Computed values

| Compound | Symmetry | Method | M_tot (noncollinear) [μB per formula unit] |
|---|---|---|---|
| Ag5Fe3F14 | #166 | r2SCAN, by a search for non-collinear orders | 0.00 |